orthorhombic Ti2SiN4 (Pmma, no. 51) | r2SCAN | density: 4.26 g/cm³ | energy above competing phases: 85 meV/atom | cohesive energy: 6.22 eV/atom | states at Fermi level: 0.08 per eV per atom
Sr5P2O2 (Pbam) | r2SCAN | calculated band gap: 1.7 eV